Calculated properties

Q: What does r2SCAN ΔSCF on r2SCAN+rVV10 geometries give for a C atom (in a molecule with no bond to the surface; bonded to 3 H and C; 2.9 Å above the adsorbate-free surface's top heavy atom) of intact adsorbed (3-aminopropyl)triethoxysilane on OH-terminated amorphous SiO$_{2}$ (4.1 OH nm⁻²) (θ = 0.69 nm⁻²) (remark: not checked against measurements; one small patch, and a learned potential made the glass; the surface is metastable, as it has a lower form)?
A: The core-level C 1s binding-energy shift (relative to C bonded to 3 H and C in gaseous APTES) is 0.70 eV, the initial-state part of the C 1s shift (relative to C bonded to 3 H and C in gaseous APTES) is 1.18 eV and the final-state (screening) part of the C 1s shift (relative to C bonded to 3 H and C in gaseous APTES) is -0.48 eV.